Computed values

BaNbP2O8 in C2/m, monoclinic, +1.5% uniaxial strain along [100] by DFT (PBEsol) => lowest zone-center optical phonon frequency (negative if imaginary) 50.13 cm-1
Zn2SSe in I-42d, -0.5% biaxial strain in the (110) plane by DFT (PBEsol) => lowest zone-center optical phonon frequency (negative if imaginary) 75.31 cm-1
AgCl in P6_3/mmc, hexagonal by PET-OMAD-S (machine-learned potential) => lowest zone-center optical phonon frequency (negative if imaginary) -58.89 cm-1
ordered Mg0.25Cd0.25Zn0.5S in Cm, monoclinic, +2.4% biaxial strain in the (001) plane by DFT (PBEsol) => lowest zone-center optical phonon frequency (negative if imaginary) 59.21 cm-1, orientationally averaged electronic relative permittivity εr,∞ 5.637, static refractive index n(0) averaged over directions 2.374
Na2Pd3O4 in Immm, orthorhombic, -2% uniaxial strain along [001] by MACE-MPA-0 (machine-learned potential) => lowest zone-center optical phonon frequency (negative if imaginary) 78.15 cm-1
Cu2HgSnS4 in I-42m, +1.5% biaxial strain in the (001) plane by DFT (PBEsol) => lowest zone-center optical phonon frequency (negative if imaginary) 44.87 cm-1
ordered Cd0.5Zn0.5GeBi2 in I-4, tetragonal by r2SCAN meta-GGA => lowest zone-center optical phonon frequency (negative if imaginary) 23.25 cm-1
Zr2Ge in I4/mcm, tetragonal by DFT (PBEsol) => lowest zone-center optical phonon frequency (negative if imaginary) 130.6 cm-1